Computed values

| formula | case | functional | R(Br-H) in the transition-state geometry, new bond [Å] | TS bond length of the Sn–H bond that is cleaved [Å] | TS bond length of the Ge–Br bond that is cleaved [Å] | lower limit of the transition-state imaginary frequency [1/cm] |
|---|---|---|---|---|---|---|
| otherwise Cl-terminated Ge(001)-(2×1) | reaction Br* + H* → HBr(g) (recombinative desorption) at the two atoms of one dimer (Ge-Br and Sn-H), surface supercell of 2.56 nm² | r2SCAN+rVV10 | 1.65 | 2.13 | 2.57 | 356 |